Simulation summary

Compound & System & Method & Remark & Result \\
\hline
melt-quenched SiO2 thin film on bcc Mo(100) & layer of 40 atoms per nm², mean of 2 samples, 159 Å² surface cell & LAK + Boltzmann transport & the same calculation in r2SCAN missed its lab check; a learned potential made the layer; the bare face reconstructs in this cell & surface diffuseness 1 − p (0 = fully specular) 0.833; thickness-normalised excess resistivity Δρ·d for one surface of a thick film 11.19 μΩ cm nm \\
CoSi2(111) (bare, Si-Co-Si termination) & surface Si atom (bonded to 3 Co and 2 Si, and to Cl and Zr of the adsorbate; 0.1 Å below the adsorbate-free surface's top heavy atom; one of 2 alike) beside reacted ZrCl4 (split into Cl3Zr (on Co and Si) and Cl (on Co and Si)), coverage 0.91 per nm² & r²SCAN+rVV10 & other products may be lower & distance from Si to its nearest bonded Co neighbour 2.24 angstrom; max. Si-Co bond distance 2.28 angstrom; smallest bonded Si–Si distance 2.53 angstrom; largest bonded Si–Si distance 2.55 angstrom; Si–Cl(ads) bond length 2.30 angstrom; Si–Zr(ads) bond length 2.82 angstrom \\
gaseous Rh(C2H4)2Cp & - & PBE0-D3(BJ) & - & μD 0.77 D; HOMO level -5.74 eV; calculated HOMO-LUMO gap 5.27 eV; vibrational energy at 0 K 507.7 kJ/mol; Sm° (T = 298 K) 428 J/(mol K) \\
low-density a-InGaZnO4 model with ρ = 4.75 g·cm⁻³ & O atom (bonded to 2 In and 1 Zn at 2.00 to 2.09 Å), defect-free, quenched sample 6 & LAK on r²SCAN geometries & such values missed their lab check; a learned potential made the glass & ¹⁷O QCC (C_Q) 4.38 MHz \\